monoclinic In3P2As (Cm, No. 8) (Cm ordering, 39% unlike pairs) was studied in GFN1-xTB (tight binding), where its energy relative to the Cm order with 50% unlike pairs equals 3.239 meV/atom. Within PBE+D3(BJ), monoclinic ordered WS0.75Se1.25 (Cm, No. 8) (Cm ordering, 55% unlike pairs) is found to have an energy relative to the Cm order with 50% unlike pairs of -0.518 meV/atom. Within SevenNet-l3i5+D3(BJ) (machine-learned potential), monoclinic SnSSe (Cm, No. 8) is found to have an energy relative to the Cm order with 50% unlike pairs of 3.341 meV/atom. triclinic MgCdZnO3 (magnesium cadmium zinc oxide) (P1, No. 1) (Cm ordering, 56% unlike pairs) was studied in DFT (PBEsol), where its energy relative to the Cm order with 50% unlike pairs equals -20.43 meV/atom. Within DFT (PBEsol), monoclinic InGa2N3 (indium gallium nitride) (Cm, No. 8) (Cm ordering, 44% unlike pairs) is found to have an energy relative to the Cm order with 50% unlike pairs of 19.39 meV/atom.